Calculated properties

At the Boltzmann equation in r²SCAN, with P's mass set to 181 level, LiCs2PS4 in C2/c (temperature: 300, mass of: P, mass: 181.0) shows a r2SCAN Boltzmann-transport lattice thermal conductivity κ_lat at 300 K, averaged over x, y and z, with the mass of one element artificially changed of 0.58 W m-1 K-1, a lattice thermal conductivity along the most conductive direction at 300 K (BTE, r2SCAN, atomic mass of one element changed) of 0.75 W m-1 K-1, a smallest principal component of the lattice thermal conductivity tensor at 300 K from the Boltzmann transport equation with r²SCAN and a modified mass for one element of 0.43 W m-1 K-1, a r2SCAN-BTE phonon thermal conductivity anisotropy factor (highest/lowest direction) at 300 K after changing the atomic mass of one element of 1.77, a direction-averaged κL at 300 K without isotope scattering (r2SCAN phonon BTE, modified atomic mass for one element) of 0.59 W m-1 K-1 and an average frequency-normalised phonon broadening at 300 K from Boltzmann transport in r2SCAN with a modified mass for one element of 4.9 %. At the Boltzmann equation in r²SCAN, with Nb's mass set to 50.9 level, zircon-type NbBO4 (temperature: 300, grain: 20, mass of: Nb, mass: 50.9) shows a r2SCAN Boltzmann-transport lattice thermal conductivity κ_lat at 300 K, averaged over x, y and z, with the mass of one element artificially changed of 47.01 W m-1 K-1, a lattice thermal conductivity along the most conductive direction at 300 K (BTE, r2SCAN, atomic mass of one element changed) of 58.14 W m-1 K-1, a smallest principal component of the lattice thermal conductivity tensor at 300 K from the Boltzmann transport equation with r²SCAN and a modified mass for one element of 41.44 W m-1 K-1, a r2SCAN-BTE phonon thermal conductivity anisotropy factor (highest/lowest direction) at 300 K after changing the atomic mass of one element of 1.40, a direction-averaged κL at 300 K without isotope scattering (r2SCAN phonon BTE, modified atomic mass for one element) of 47.27 W m-1 K-1 and an average frequency-normalised phonon broadening at 300 K from Boltzmann transport in r2SCAN with a modified mass for one element of 0.6 %. At the Boltzmann equation in r²SCAN, with W's mass set to 96 level, Ra2WO5 (radium tungsten oxide) in Pna2_1 (temperature: 300, mass of: W, mass: 96.0) shows a r2SCAN Boltzmann-transport lattice thermal conductivity κ_lat at 300 K, averaged over x, y and z, with the mass of one element artificially changed of 1.38 W m-1 K-1, a lattice thermal conductivity along the most conductive direction at 300 K (BTE, r2SCAN, atomic mass of one element changed) of 2.02 W m-1 K-1, a smallest principal component of the lattice thermal conductivity tensor at 300 K from the Boltzmann transport equation with r²SCAN and a modified mass for one element of 0.97 W m-1 K-1, a r2SCAN-BTE phonon thermal conductivity anisotropy factor (highest/lowest direction) at 300 K after changing the atomic mass of one element of 2.07, a direction-averaged κL at 300 K without isotope scattering (r2SCAN phonon BTE, modified atomic mass for one element) of 1.39 W m-1 K-1 and an average frequency-normalised phonon broadening at 300 K from Boltzmann transport in r2SCAN with a modified mass for one element of 3.6 %. At the Boltzmann equation in r²SCAN, with Ga's mass set to 102.9 level, Cu2GaRhO4 (copper gallium rhodium oxide) in R-3m (temperature: 300, mass of: Ga, mass: 102.9) shows a r2SCAN Boltzmann-transport lattice thermal conductivity κ_lat at 300 K, averaged over x, y and z, with the mass of one element artificially changed of 31.69 W m-1 K-1, a lattice thermal conductivity along the most conductive direction at 300 K (BTE, r2SCAN, atomic mass of one element changed) of 44.27 W m-1 K-1, a smallest principal component of the lattice thermal conductivity tensor at 300 K from the Boltzmann transport equation with r²SCAN and a modified mass for one element of 25.39 W m-1 K-1, a r2SCAN-BTE phonon thermal conductivity anisotropy factor (highest/lowest direction) at 300 K after changing the atomic mass of one element of 1.74, a direction-averaged κL at 300 K without isotope scattering (r2SCAN phonon BTE, modified atomic mass for one element) of 32.37 W m-1 K-1 and an average frequency-normalised phonon broadening at 300 K from Boltzmann transport in r2SCAN with a modified mass for one element of 1.2 %. According to Boltzmann equation in r²SCAN, with Sm's mass set to 167.3, SmInO3 (samarium indium oxide) in P6_3cm (temperature: 300, mass of: Sm, mass: 167.3) has a r2SCAN Boltzmann-transport lattice thermal conductivity κ_lat at 300 K, averaged over x, y and z, with the mass of one element artificially changed of 13.40 W m-1 K-1, a lattice thermal conductivity along the most conductive direction at 300 K (BTE, r2SCAN, atomic mass of one element changed) of 13.78 W m-1 K-1, a smallest principal component of the lattice thermal conductivity tensor at 300 K from the Boltzmann transport equation with r²SCAN and a modified mass for one element of 13.21 W m-1 K-1, a r2SCAN-BTE phonon thermal conductivity anisotropy factor (highest/lowest direction) at 300 K after changing the atomic mass of one element of 1.04, a direction-averaged κL at 300 K without isotope scattering (r2SCAN phonon BTE, modified atomic mass for one element) of 13.76 W m-1 K-1 and an average frequency-normalised phonon broadening at 300 K from Boltzmann transport in r2SCAN with a modified mass for one element of 1.7 %. At the Boltzmann equation in r²SCAN+rVV10, with Ge's mass set to 28.1 level, orthorhombic MgGeN2 in Pna21 (temperature: 300, mass of: Ge, mass: 28.1) shows a r2SCAN Boltzmann-transport lattice thermal conductivity κ_lat at 300 K, averaged over x, y and z, with the mass of one element artificially changed of 78.58 W m-1 K-1, a lattice thermal conductivity along the most conductive direction at 300 K (BTE, r2SCAN, atomic mass of one element changed) of 81.49 W m-1 K-1, a smallest principal component of the lattice thermal conductivity tensor at 300 K from the Boltzmann transport equation with r²SCAN and a modified mass for one element of 75.33 W m-1 K-1, a r2SCAN-BTE phonon thermal conductivity anisotropy factor (highest/lowest direction) at 300 K after changing the atomic mass of one element of 1.08, a direction-averaged κL at 300 K without isotope scattering (r2SCAN phonon BTE, modified atomic mass for one element) of 84.83 W m-1 K-1 and an average frequency-normalised phonon broadening at 300 K from Boltzmann transport in r2SCAN with a modified mass for one element of 0.4 %. At the Boltzmann equation in r²SCAN, with Nd's mass set to 300 level, Nd2Pb2O7 pyrochlore (temperature: 300, mass of: Nd, mass: 300.0) shows a r2SCAN Boltzmann-transport lattice thermal conductivity κ_lat at 300 K, averaged over x, y and z, with the mass of one element artificially changed of 4.98 W m-1 K-1, a lattice thermal conductivity along the most conductive direction at 300 K (BTE, r2SCAN, atomic mass of one element changed) of 4.98 W m-1 K-1, a smallest principal component of the lattice thermal conductivity tensor at 300 K from the Boltzmann transport equation with r²SCAN and a modified mass for one element of 4.98 W m-1 K-1, a r2SCAN-BTE phonon thermal conductivity anisotropy factor (highest/lowest direction) at 300 K after changing the atomic mass of one element of 1.00, a direction-averaged κL at 300 K without isotope scattering (r2SCAN phonon BTE, modified atomic mass for one element) of 5.00 W m-1 K-1 and an average frequency-normalised phonon broadening at 300 K from Boltzmann transport in r2SCAN with a modified mass for one element of 3.5 %. At the Boltzmann equation in r²SCAN+rVV10, with Ag's mass set to 63.5 level, AgLa3SiSe7 in P6_3 (temperature: 300, mass of: Ag, mass: 63.5) shows a r2SCAN Boltzmann-transport lattice thermal conductivity κ_lat at 300 K, averaged over x, y and z, with the mass of one element artificially changed of 1.75 W m-1 K-1, a lattice thermal conductivity along the most conductive direction at 300 K (BTE, r2SCAN, atomic mass of one element changed) of 2.35 W m-1 K-1, a smallest principal component of the lattice thermal conductivity tensor at 300 K from the Boltzmann transport equation with r²SCAN and a modified mass for one element of 1.45 W m-1 K-1, a r2SCAN-BTE phonon thermal conductivity anisotropy factor (highest/lowest direction) at 300 K after changing the atomic mass of one element of 1.62, a direction-averaged κL at 300 K without isotope scattering (r2SCAN phonon BTE, modified atomic mass for one element) of 1.78 W m-1 K-1 and an average frequency-normalised phonon broadening at 300 K from Boltzmann transport in r2SCAN with a modified mass for one element of 1.6 %.